- Hf2S7Sr3 (space group I4/mmm): HSE06 hybrid DFT volume per atom 25 Å³ per atom
- CuInTe2 (space group Pmn21), (001)-plane biaxial strain: +3%: DFT (PBEsol) total energy per atom referenced to zero strain 8.306 meV/atom, mean in-plane normal stress in the tension-positive convention 1.430 GPa
- Pt3Te2 (space group R32): HSEsol calculated bandgap 0.0 eV
- Au2Lu (space group P6/mmm): PET-OMat-S (machine-learned potential) volume per atom 21 Å³ per atom
- NbS8TaWZr (space group Cm): optB88-vdW (remark: doubtful: it includes the strain energy of another functional's geometry) ΔHf -1.3 eV atom⁻¹
- high quartz (O2Si): mTASK (remark: doubtful) hole effective mass (harmonic mean over directions) 2.753 m_0
- Ni2PtSi (space group I-4m2): RPA@r2SCAN ΔHf -0.4 eV atom⁻¹
- Ba3C4Co (space group C2/m): DFT (PBEsol) wavenumber of the lowest-lying optical phonon at the Brillouin zone centre (negative if imaginary) 61.88 1/cm
- AuInPd4 (space group Cmmm): r2SCAN+rVV10 volume per atom 16 Å³ per atom
- Hf2Mo2V3 (space group R-3m): r2SCAN meta-GGA D(E) averaged from about 0.2 eV below to about 0.2 eV above EF 1.306 states/eV per atom
- SnV4W4 (space group Imm2), P = 8 GPa: MACE-MPA-0 (machine-learned potential) volume per atom 15 Å³ per atom
- SrTe4YZn2 (space group P2/m): r2SCAN meta-GGA D_calc 5.699 g/cm3, average nearest-neighbour interatomic distance 2.995 Å, a 7.661 Å, b 4.232 Å, lattice constant c 7.862 Å, lattice parameter β (conventional cell) 110.8 deg
- L10 CoPt (space group P4/mmm), (001)-plane biaxial strain: +3%: PBEsol+DMFT calculated bandgap 0.0 eV; vs experiment: unstrained CoPt (phase not stated): band gap = 0 eV (metallic, no gap)
- GaIn6P2Sb5 (space group R3m): r2SCAN meta-GGA a 4.468 Å, lattice constant c 76.82 Å, D_calc 5.361 g/cm3, average nearest-neighbour interatomic distance 2.685 Å
- CNNbZr (space group Pmma): TM D(E) averaged from about 0.2 eV below to about 0.2 eV above EF 0.236 states/eV per atom
- Ag3Ba3CaPd3Sr2 (space group C2), (100)-plane biaxial strain: +1%: rev-vdW-DF2 D(E) averaged from about 0.4 eV below to about 0.4 eV above EF 0.509 states/eV per atom